Simulation summary

HSE06 on r²SCAN geometries gives a Zn atom (neighbours O at 1.93, 1.98, 2.04 and 2.09 Å; nearest metal Ga at 2.99 Å; 2.55 Å from the defect) at interstitial H (charge +1; as a hydroxyl; nearest metals Zn at 2.4 Å, In at 2.5 Å, Zn at 2.6 Å, Ga at 3.3 Å and Ga at 3.7 Å) in reduced-density amorphous InGaZnO₄ (ρ = 4.75 g cm⁻³) (remark: such values missed their lab check; a learned potential made the glass) a QCC C_Q for Zn-67 of -15.0 MHz and an asymmetry ηQ of the quadrupole coupling tensor of 0.31. r2SCAN gives a Zn atom (bonded to 4 O; 3.98 Å from the defect) at an O vacancy holding one H (charge +1; as H on metal; the missing O was bonded to 4 In; nearest metals In at 2.0 Å, In at 2.3 Å, In at 2.5 Å, In at 2.7 Å and In at 3.6 Å) in amorphous 2:1:1 indium-gallium-zinc oxide (remark: such values missed their lab check; a learned potential made the glass) a QCC C_Q for Zn-67 of 18.4 MHz and an asymmetry ηQ of the quadrupole coupling tensor of 0.65. r2SCAN predicts that a Zn atom (bonded to 5 O at 1.92 to 2.38 Å) in amorphous Ga-Zn-O with Ga:Zn = 1:1 (defect-free, quenched sample 2) (remark: such values missed their lab check; a learned potential made the glass) has a QCC C_Q for Zn-67 of -25.1 MHz and an asymmetry ηQ of the quadrupole coupling tensor of 0.85. HSE06 on r²SCAN geometries predicts that a Zn atom (bonded to 5 O; 3.61 Å from the defect) at an O vacancy (charge 0; the missing O was bonded to 1 In, 1 Ga and 1 Zn; nearest metals Ga at 1.4 Å, In at 1.8 Å, Zn at 2.5 Å, In at 3.5 Å and In at 3.5 Å) in amorphous 1:1:4 indium-gallium-zinc oxide (remark: such values missed their lab check; a learned potential made the glass) has a QCC C_Q for Zn-67 of 7.0 MHz. r2SCAN gives a Zn atom (bonded to 4 O; 4.00 Å from the defect) at an O vacancy holding one H (charge +1; as H on metal; the missing O was bonded to 1 In, 1 Ga and 2 Zn; nearest metals Zn at 2.0 Å, Zn at 2.0 Å, In at 2.5 Å, Ga at 2.9 Å and Ga at 3.2 Å) in amorphous 3:1:2 indium-gallium-zinc oxide (remark: such values missed their lab check; a learned potential made the glass) a QCC C_Q for Zn-67 of 29.9 MHz and an asymmetry ηQ of the quadrupole coupling tensor of 0.22. LAK on r²SCAN geometries gives a Zn atom (bonded to 3 O; to 4 O without the defect; 1.67 Å from the defect) at an O vacancy (charge 0; the missing O was bonded to 2 In and 2 Zn; nearest metals Zn at 1.7 Å, In at 1.8 Å, In at 2.1 Å, Zn at 2.9 Å and Zn at 3.5 Å) in amorphous In-Zn-O with In:Zn = 1:2 (remark: such values missed their lab check; a learned potential made the glass; it may ionize in a larger cell) a QCC C_Q for Zn-67 of 13.1 MHz. HSE06 on r²SCAN geometries predicts that a Zn atom (bonded to 4 O; 2.78 Å from the defect) (the lower in coupling of 2 such) at interstitial H (charge +1; as a hydroxyl; nearest metals Zn at 2.5 Å, In at 2.5 Å, Zn at 2.8 Å, In at 2.8 Å and Zn at 2.8 Å) in amorphous In-Ga-Zn oxide (In:Ga:Zn = 1:3:6) (remark: such values missed their lab check; a learned potential made the glass) has a QCC C_Q for Zn-67 of 33.0 MHz. LAK on r²SCAN geometries gives a Zn atom (bonded to 3 O and 1 H; to 3 O without the defect; 1.69 Å from the defect) at interstitial H (charge -1; as H on metal; nearest metals Zn at 1.6 Å, Zn at 1.7 Å, Zn at 2.4 Å, Zn at 2.8 Å and Ga at 3.5 Å) in amorphous Ga-Zn-O with Ga:Zn = 2:1 (remark: such values missed their lab check; a learned potential made the glass; usually not the lowest form at this charge; includes a lasting rearrangement of the glass) a QCC C_Q for Zn-67 of 19.2 MHz.